compound; space group; method; lowest q = 0 optical phonon frequency ν_opt (minus sign if imaginary) [1/cm]
TaNbSb2; Imm2; PET-MAD-S 1.6 (machine-learned potential); 100.8